GB diffusion of S in fcc Ir, Σ9 (221)[1-10] symmetric tilt boundary by GGA-PBEsol (remark: the same calculation in r2SCAN missed its lab check) → Em of the S–vacancy complex on Ir sites, ∥ [1-10] 2.03 eV, Em of the S–vacancy complex on Ir sites, ∥ [11-4] 2.13 eV, migration activation energy Em of interstitial(cy) S parallel to [1-10] 0.81 eV, migration activation energy Em of interstitial(cy) S parallel to [11-4] 3.70 eV